{"formula": "amorphous 4:1:1 indium-gallium-zinc oxide", "case": "O atom (bonded to 4 In; to 3 In and 1 Zn without the defect; 2.55 Å from the defect) at interstitial H (charge -1; as H on metal; nearest metals Zn at 1.7 Å, In at 2.1 Å, Ga at 2.2 Å, In at 3.2 Å and In at 3.7 Å)", "xc": "r²SCAN", "remark": "such values missed their lab check; a learned potential made the glass; usually not the lowest form at this charge; includes a lasting rearrangement of the glass", "¹⁷O quadrupole coupling C_Q (eQV_zz/h) [MHz]": 2.98, "quadrupolar asymmetry parameter η_Q": 0.74}
{"formula": "PdAl", "sg": "No. 198", "case": "atomic site-swapping disorder, LRO parameter 0.00, ordered = 1, random = 0", "xc": "r2SCAN on PBEsol geometries", "remark": "the lattice partly rebuilt itself on relaxing; a cell changed shape, which a film might not allow", "approx. Al share of PDOS(E_F) [%]": 17, "approx. Pd share of PDOS(E_F) [%]": 83}
{"formula": "a-Al2O3 (7.2 OH/nm²)", "case": "reaction O-[C3H9Si]* + GaMe3 → O-GaMe2* + [C3H9Si]Me (GaMe3 = trimethylgallium) at a full inhibitor layer of (dimethylamino)trimethylsilane (bound by SiMe3(NMe2) + H* → SiC3H9* + C2H7N; 2.7 per nm²), 10 Pa gas pressure, 1.11 nm² cell", "xc": "transition-state theory on r2SCAN+rVV10", "remark": "not checked against measurements; one patch of a glass that a learned potential made; the slab has a lower form; with estimated vibrations", "log10(A / s⁻¹) for the reaction from the adsorbed state at 250 °C": 10.0, "log10[k(250 °C)/s⁻¹] for the adsorbed precursor state reacting": -6.8}
{"formula": "gaseous NiHCl", "xc": "PBE0-D3(BJ)//ωB97X-D3(BJ)", "remark": "the singlet is spin-contaminated, so the true gap may be twice this", "E_S − E_T [kJ mol⁻¹]": 46.0}
{"formula": "Si in place of one Co atom in the top plane of the Co/Si-terminated CoSi2(110) surface", "xc": "r2SCAN+rVV10 on rescaled rev-vdW-DF2 geometries", "remark": "the same calculation in rev-vdW-DF2 missed its lab check on pure metals", "substitution energy ΔE_sub (Si source: solid Si, Co sink: bulk ferromagnetic Co) [eV]": 0.43, "E_seg (vs. equivalent site 3.8 Å deep, negative when this site is preferred) [eV]": -1.43}
{"formula": "monoclinic hafnium dioxide", "sg": "No. 14", "case": "Hf vacancy adjacent to a Si-on-Hf substitution, charge -3, spin 1/2, about C1 symmetry, nucleus: Si with 4 O at 1.58 to 1.72 Å and 1 Hf at 2.84 Å, part of the defect, 3.41 Å from the atom with the most spin", "xc": "HSE06", "remark": "the isotropic part lacks core polarization", "isotropic ²⁹Si hyperfine parameter A_iso [MHz]": 0.38, "A_dip(²⁹Si) (A∥ = A_iso + 2A_dip) [MHz]": -0.37}
{"formula": "reaction C2H2* → 2 CH* on Ni-terminated δ-Ni2Si(100) (axes b < a < c)", "xc": "harmonic transition-state theory on r2SCAN+rVV10//rev-vdW-DF2", "remark": "the same calculation in rev-vdW-DF2 missed its lab check on barriers; the saddle has no imaginary mode on a rigid slab; the surface itself rearranges; the barrier may be too low, as DFT didn't follow the whole path", "log₁₀ of the forward rate constant k_f (s⁻¹) at 200 °C": -4.2, "log₁₀ of the forward rate constant k_f (s⁻¹) at 300 °C": -1.1, "log₁₀ of the forward rate constant k_f (s⁻¹) at 400 °C": 1.0, "log₁₀(k_−1/s⁻¹), reverse step, per site with θ = 1 for each reacting adsorbate, T = 300 °C": 4.6, "log10 of the reactive uptake coefficient per gas-surface collision at T = 300 °C": 0.0}
{"formula": "the aqueous equilibrium [Ru(C2H4NO2)(H2O)4]²⁺ + C2H4NO2⁻ ⇌ [Ru(C2H4NO2)2(H2O)2]⁺ + 2 H2O", "case": "ligand, in any protonation state: glycinate", "xc": "PBE0-D3(BJ)/SMD//B3LYP-D4 with 12 explicit outer waters", "remark": "the same calculation in ωB97M-V/SMD missed its lab check; the method's mean absolute error on like measurements is 2.2 log units", "log K for binding at 25 °C": 16.2}
{"formula": "cyclic BBB adsorbed on the Mo(321) surface", "xc": "optB88-vdW//rev-vdW-DF2", "remark": "the same calculation in rev-vdW-DF2 missed its lab check", "formation energy with BH3(g) and H2(g) as reference states [eV]": -4.05}
{"formula": "the reaction SiH2N(C(CH3)(NCH3))(CH3)* → SiHN(C(CH3)(NCH3))(CH3)* + H* on Ru(0001)", "xc": "r2SCAN+rVV10//rev-vdW-DF2", "remark": "the same calculation in rev-vdW-DF2 missed its lab check", "activation energy from the adsorbed reactant [eV]": 0.04}
{"formula": "SiI3N(CH3)2 adsorbed on Si-terminated C49-TiSi2(021) (axes a < c < b)", "xc": "detailed balance with unit sticking on rev-vdW-DF2", "remark": "this method missed its lab check on binding energies; some starts fell apart, so it may be short-lived", "log10(k_d/s⁻¹) for desorption at 200 °C": 9.6, "log10(k_d/s⁻¹) for desorption at 300 °C": 11.1, "log10(k_d/s⁻¹) for desorption at 400 °C": 12.1}
{"formula": "m-zirconium oxide", "case": "Re-on-Zr substitution, spin state with total moment 3 μB for defect charge 0 and 2 μB for defect charge -1", "xc": "r²SCAN", "remark": "such values missed their lab check", "Franck–Condon shift d_FC in charge state 0, from the geometry of charge state -1 [eV]": 0.68, "Huang–Rhys factor for lattice relaxation after the charge-state change -1 → 0, evaluated in charge state 0": 12, "effective phonon energy ħΩ in charge state 0, along the 0/-1 configuration coordinate [meV]": 46, "effective phonon energy ħΩ in charge state -1, along the 0/-1 configuration coordinate [meV]": 41}
{"formula": "AlN (aluminium nitride)", "sg": "No. 186", "case": "(01-12) slab, structure: wurtzite, slab: 18.3 Å, relaxation cell: 1×1, cut: corrugated (0.61 Å interlock), termination: N on both sides, site: Al on one of the two faces, depth below the outermost atom: 1.88 Å", "xc": "r²SCAN", "remark": "may depend on the slab's thickness", "outward relaxation relative to the bulk-terminated position [Å]": 0.02, "displacement parallel to the surface from the ideal bulk site [Å]": 0.02, "q_Bader [e]": 1.90, "minimum Al-N distance [Å]": 1.89, "site-resolved magnetic moment [Bohr magnetons]": 0.06}
{"formula": "clean TiN(100)", "case": "reaction [C4H7O]* + Ru(tmm)(CO)3 → [C4H7O]Ru(tmm)(CO)2* + CO (Ru(tmm)(CO)3 = tricarbonyl(trimethylenemethane)ruthenium) at a full inhibitor layer of butanal (bound by butanal → C4H7O* + ½ H2; 5.6 per nm²), less one molecule per cell,, in-plane cell area 1.78 nm²", "xc": "r2SCAN+rVV10", "remark": "not checked against measurements; from a constrained structure, not a true saddle", "E_TS relative to the separated reactants [eV]": 1.76, "energy barrier with respect to the adsorbed state [eV]": 2.34}
{"formula": "β-gallia", "case": "Si-on-Ga substitution adjacent to a C-on-O substitution, minimum-energy configuration at every charge state", "xc": "r²SCAN", "remark": "the pair may not be bound; not checked against measurements", "relaxation volume for q = +1, E_F at the VBM [Å^3]": 0.3, "relaxation volume (charge state +1, electron reservoir at the CBM) [Å^3]": 7.5, "dΔE_f/dε for (001) in-plane biaxial strain (positive in tension), q = +1, ε_F = 0 at the VBM [meV/%]": -173, "formation energy strain slope, uniaxial tension ∥ [100], q = +1, E_F − E_VBM = 0 [meV/%]": -83}
{"formula": "mono-H-terminated Si(100)-(2×1) (one H bonded to each dimer atom)", "case": "etch step (*Si)SiF3 + HF(g) + HF(g) → *SiH + HF(g) + SiF4(g) (HF breaking the last Si-Si back bond, with a second HF as the proton's relay; once the site has reacted with 2 HF), 1.18 nm² slab cell", "xc": "transition-state theory on ωB97M-V//r2SCAN+rVV10", "remark": "r2SCAN+rVV10 missed its lab check on barriers", "log10 of the rate constant (s⁻¹) from the adsorbed state at 25 °C": -15.9, "log10 of the rate constant (s⁻¹) from the adsorbed state at 250 °C": -4.0, "log10 of the rate constant (s⁻¹) from the adsorbed state at 600 °C": 2.4}